Simulation summary

Formula & Space group & Case & Functional & Remark & Result & lab value \\
\hline
AlGaAsP & #25 & -2.4% biaxial strain in the (010) plane & PBE+D3(BJ) & - & mean electron effective mass 0.34 electron masses & - \\
Mn$_2$FeNi intermetallic & #99 & - & PBEsol & doubtful & volume 10.5 Å³ per atom & - \\
TiTaAl$_6$ intermetallic & #65 & - & EAM (force field) & - & shear modulus (Hill average) 21.10 GPa; Young's modulus (Hill average) 58.97 GPa; Poisson's ratio (Hill average) 0.397; longitudinal speed of sound in a polycrystal 5.062 km/s; transverse speed of sound in a polycrystal 2.089 km/s; elastic Debye temperature 275.0 K & - \\
Sc$_3$AlN$_4$ (scandium aluminum nitride) & #47 & - & r2SCAN & - & longest distance from N to its first shell of neighbours 2.273 Å & - \\
Pb$_3$CdSe$_4$ (lead cadmium selenide) & #12 & +3% biaxial strain in the (100) plane & PBEsol & - & mean electron effective mass 0.20 electron masses & - \\
perovskite KMgF3 & Pm-3m & +3% biaxial strain in the (001) plane, other dimensions held & PBE & - & computed band gap 6.87 eV & - \\
BiTaO$_4$ (bismuth tantalum oxide) & #65 & - & PBE & - & density 8.651 g/cm³; mean distance to the nearest neighbour 2.056 Å; lattice constant a 7.253 Å; lattice constant b 7.393 Å; lattice constant c 3.250 Å; mean distance from the Bi site to its 6 nearest neighbours 2.360 Å & BiTaO4 (phase not stated): density 9.149 g/cm³ (from XRD lattice parameters) \\
zinc-blende AlP & - & -1.2% biaxial strain in the (110) plane & GW (G0W0@PBE) & - & computed smallest direct gap 4.043 eV & unstrained AlP (F-43m): smallest direct gap 3.6 eV (298 K) \\
Sc3YGaN5 & Cm & - & PET-OMat-S (machine-learned potential) & - & formation energy -1.49 eV per atom & - \\
WMoO$_2$S$_2$ & #187 & - & vdW-DF2 & - & bulk modulus 69 GPa & - \\
ScIn$_2$AlO$_6$ (scandium indium aluminum oxide) & #146 & - & RPBE & doubtful & hole mass (harmonic mean over directions) 2.625 m_e & - \\
PbCdTe$_2$ (lead cadmium telluride) & #156 & at 2 GPa & PBE & - & computed band gap 0.70 eV & - \\
CuSiSb$_2$ & #123 & at 4 GPa & PBE & doubtful & mean Fermi velocity 10.35 10⁵ m/s & - \\
InGaAlN$_3$ (indium gallium aluminum nitride) & #156 & - & PBEsol0 & - & computed band gap 2.52 eV & - \\
In4GaAs2Bi3 & I-4m2 & - & PBEsol & - & volume 32.9 Å³ per atom & - \\
InGaAsSb & #160 & - & LDA & - & formation energy -0.18 eV per atom & - \\
ScCu$_2$GaO$_4$ (scandium copper gallium oxide) & #164 & +0.8% uniaxial strain along [0001] & PBEsol & - & lattice constant a 3.083 Å; lattice constant c 11.48 Å; density 5.371 g/cm³; mean distance to the nearest neighbour 1.892 Å; shortest distance from Ga to its first shell of neighbours 2.033 Å; longest distance from Ga to its first shell of neighbours 2.033 Å & - \\
Cu & - & - & TPSS & - & bulk modulus 168 GPa & bulk modulus 131 GPa (approximate) \\
rhombohedral LaGaO$_3$ & - & - & revTPSS & - & computed band gap 3.45 eV & LaGaO3 (orthorhombic perovskite, Pnma): band gap 4.4 eV \\
HfSi$_5$Ge$_6$ & #8 & - & PBE & - & volume 23.2 Å³ per atom & - \\
Pb$_2$HfZrO$_6$ (lead hafnium zirconium oxide) & #107 & at 5 GPa & r2SCAN & - & hole mass (harmonic mean over directions) 0.570 m_e & - \\
BiSb3Te6 & - & sheet, +0.5% biaxial strain in its plane & PBEsol & - & mean distance to the nearest neighbour 3.006 Å; height between the outermost atoms 7.363 Å; shortest distance from Sb to its first shell of neighbours 2.939 Å; longest distance from Sb to its first shell of neighbours 3.188 Å & - \\
Sc$_2$B$_3$N$_5$ & #160 & - & PBEsol & - & hole mass (harmonic mean over directions) 0.755 m_e & - \\
GaN (gallium nitride) & - & -1.5% biaxial strain in the (11-20) plane & PBEsol & - & energy relative to the unstrained cell 6.058 meV/atom; mean in-plane stress, positive in tension -5.810 GPa & - \\